DFT results

Ru(0001) slab with H adatoms in threefold fcc sites at full monolayer coverage, C atom (in a molecule with no bond to the surface; bonded to 2 C and S) of intact adsorbed PhSH, coverage 0.99 per nm² by r²SCAN ΔSCF on r²SCAN+rVV10 geometries (remark: not checked against measurements; a charge-transfer final state, so the main line may lie higher) → core-level C 1s binding-energy shift (relative to C bonded to 2 C and S in gaseous PhSH, after adding the adsorbate-free surface's work function) -1.07 eV, final-state (screening) part of the C 1s shift (relative to C bonded to 2 C and S in gaseous PhSH, after adding the adsorbate-free surface's work function) -1.71 eV
pristine p(2×2)-reconstructed Si(100) with buckled dimers, C atom (bonded to H and 2 C, and to Si of the surface) of intact adsorbed Pt(MeCp)Me3, coverage 0.85 per nm² by r²SCAN ΔSCF on r²SCAN+rVV10 geometries (remark: not checked against measurements; partly dissociated, with a bond stretched by over 18%; at best metastable, as a reacted form is lower) → core-level C 1s binding-energy shift (relative to C bonded to H, 2 C and Pt in gaseous Pt(MeCp)Me3, 1.41, 1.43 and 2.33 Å from its heavy neighbours) -0.82 eV, initial-state part of the C 1s shift (relative to C bonded to H, 2 C and Pt in gaseous Pt(MeCp)Me3, 1.41, 1.43 and 2.33 Å from its heavy neighbours) 0.59 eV